Formula & Space group & Method & Calculated VBM–CBM gap [eV] \\
\hline
Rb₂Np₂O₇ & #74 & HSE06 hybrid DFT & 3.48 \\
Mg₂ZnMnO₄ & #121 & HSE06 hybrid DFT & 2.67 \\